Computed values

r²SCAN+D3(BJ) predicts that Bi3SbS3Te3 (Pm) (-1.6% uniaxial strain along [010]) has a strain energy of 1.704 meV per atom and a uniaxial tensile stress (negative in compression) of -1.134 GPa.
DFT (r2SCAN) gives thallous hexafluorophosphate (R-3m, no. 166) (-0.8% biaxial strain in the (0001) plane) a strain energy of 0.294 meV per atom and a mean biaxial stress (tension positive) of -0.417 GPa.
DFT (PBEsol) predicts that rock-salt strontium monoxide (-2.4% uniaxial strain along [111], other dimensions held) has a strain energy of 5.403 meV per atom and a uniaxial tensile stress (negative in compression) of -4.047 GPa.
PET-MAD-S 1.6 (machine-learned potential) predicts that Cd2MgS3 (P-3m1, no. 164) (+4.5% biaxial strain in the (0001) plane) has a strain energy of 32.76 meV per atom and a mean biaxial stress (tension positive) of 5.707 GPa.
DFT (LDA) gives HfRuI6 (P-31m) (-0.75% biaxial strain in the (0001) plane) a strain energy of 0.345 meV per atom and a mean biaxial stress (tension positive) of -0.239 GPa.
optB88-vdW predicts that AlGaIn2P3Sb (Cm, no. 8) (+2% biaxial strain in the (001) plane) has a strain energy of 5.416 meV per atom and a mean biaxial stress (tension positive) of 1.660 GPa.
MACE-MPA-0+D3(BJ) (machine-learned potential) gives Ba2LaRuO6 (P-1) (+1% biaxial strain in the (100) plane) (remark: not the ground state) a strain energy of 1.721 meV per atom and a mean biaxial stress (tension positive) of 1.736 GPa.
PET-OMat-S (machine-learned potential) predicts that Au3LiY4 (P4/mmm, no. 123) (+2.4% biaxial strain in the (001) plane) has a strain energy of 7.440 meV per atom and a mean biaxial stress (tension positive) of 2.150 GPa.